DFT (r2SCAN) gives a (11-24) slab of LiLaGe (space group P6_3mc) a surface energy per unit area of 0.99 J/m².
r2SCAN+U predicts that LaNiInRuO6 (space group P-1) has a calculated energy band gap of 0.72 eV.
r2SCAN+rVV10 gives LiAlHO (space group P3) a net magnetization of 0.00 μ_B/atom.
r2SCAN+rVV10 predicts that AlMoO3(PO4) (space group P-1) has a net magnetization of 0.00 μ_B/atom.
r2SCAN+rVV10 predicts that Y2Te2S (space group C2/c) has a volume of 31.5 A^3/atom.
r2SCAN+U predicts that Cu2Zn3NiV4O16 (space group C2/m) has a net magnetization of 0.00 μ_B/atom.
r2SCAN+rVV10 gives the (01-11) surface of CsBa2Au2Bi (space group P-3m1) (remark: perhaps lowered by a distortion) a surface energy per unit area of 0.46 J/m².
r2SCAN+rVV10 predicts that TeI4 (space group C2/c) has a mass density of 5.09 g/cm³ and a cohesion energy of 1.79 eV/atom. Experimentally, TeI4 (orthorhombic, Pnma) has a density of 5.05 g/cm³ (298 K).
DFT (r2SCAN) predicts that Hf2O3 (space group P-4m2) has a net magnetization of 0.00 μ_B/atom.
r2SCAN+U predicts that MnAlO2(BO3) (space group P-1) has a mass density of 4.25 g/cm³ and a formation energy ΔE_cp relative to the most competing phases of 36 meV per atom.
DFT (r2SCAN) gives Ca2RuTcO6 (space group P2_1/c) a net magnetization of 0.00 μ_B/atom.
r2SCAN+rVV10 gives ZrTa2O7 (space group Pnma) a net magnetization of 0.00 μ_B/atom.
r2SCAN+U gives FeF3 (space group P6_3/mmc) a calculated energy band gap of 3.73 eV.
hybrid DFT (HSE06) predicts that Ca2FeGeO6 (space group P2_1/c) has a calculated minimum direct band gap of 1.53 eV.
DFT (r2SCAN) gives TiV5GaSb (space group Pmm2) a volume of 15.0 A^3/atom.
hybrid DFT (HSE06) predicts that GaAlI4 (space group P2_1/c) has a net magnetization of 0.00 μ_B/atom.